Calculated properties

In₅P₄As(100) slab [No. 44], film 8.5 angstroms in thickness by PBE0@PBE → ionization potential (IP) 5.9 eV
ZnWO₄ [No. 15], 2D sheet, 2L by PBE+D3(BJ) → conduction band minimum below the vacuum level 4.2 eV
Hg₂ZnTe₃(010) slab [No. 44], film 6.7 angstroms in thickness by r2SCAN meta-GGA → surface energy γ 0.2 J/m^2
HfZrTi₂VN₅ [No. 44] by GGA-PBEsol → DOS within ~0.4 eV of E_F 0.506 states/eV per atom, spin polarization near the Fermi level 8.51 %, maximum local spin moment 0.402 μB, mixing energy relative to Zr₂Ti₂VN₅ and Hf₂Ti₂VN₅ in the Imm2 structure -0.671 meV per atom
GaGeTe [No. 166], 2D sheet, 1 ML by SevenNet-0+D3(BJ) (machine-learned potential) → formation energy from the elements -0.2 eV atom⁻¹
Ge₅Si₂ [No. 2], neutral O interstitial defect (Oᵢ), supercell size: 28 atoms by PBEsol0 → calculated width of the largest electronic gap close to E_F 1.605 eV, calculated energy gap between occupied and unoccupied states 1.605 eV
Y₄MgZnS₈ [No. 216], P incorporated on the S sublattice (PS) (next to 1 Zn), 6.25% P doping by r2SCAN meta-GGA → net magnetic moment of the simulation cell (spin only) 0.998 μB, maximum local spin moment 0.330 μB
quartz (SiO₂) [No. 154], N incorporated on the O sublattice (NO), 5.56% N doping by GGA-PBEsol → net magnetic moment of the simulation cell (spin only) 1 μB, maximum local spin moment 0.512 μB
CuPt-type Ga₂AsSb(11-20) slab, film 8.5 angstroms in thickness by PBE+D3 → conduction band minimum below the vacuum level 4.0 eV
NiZnSn2 [P-3m1] by GGA-PBE → DOS within ~0.2 eV of E_F 0.416 states/eV per atom, mean Fermi velocity ⟨v_F⟩ 8.425 10⁵ m/s
Ta₃CN₂ [No. 155], Bi incorporated on the Ta sublattice (BiTa), 1 out of 12 by r2SCAN meta-GGA → substitution energy E_sub 6.2 eV
GeTiO₃, Bi incorporated on the Ge sublattice (BiGe) in a sheet, 1 out of 6 by DFT-LDA (remark: doubtful: it includes the strain energy of another functional's geometry) → substitution energy E_sub 1.8 eV
LiCd(10-10) slab [No. 166], film 6.1 angstroms in thickness by GGA-PBEsol (remark: doubtful) → DOS within ~0.2 eV of E_F 0.483 states/eV per atom
SiP2 [Pbam], sheet, 1 layer by rev-vdW-DF2 → ionization potential (IP) 5.6 eV
Ti, (0001) slab, with a thickness of about 12 Å by vdW-DF-cx → DOS within ~0.2 eV of E_F 1.430 states/eV per atom
CuInAl₄S₈ [No. 160], neutral S vacancy (VS) (next to 3 Al and 1 In), supercell size: 28 atoms by HSEsol → calculated width of the largest electronic gap close to E_F 0.675 eV, calculated energy gap between occupied and unoccupied states 0.675 eV